DFT results

With r2SCAN, we obtain for Ba3 S4 Zn1 (I-43m) a volume of 27 Å3/atom.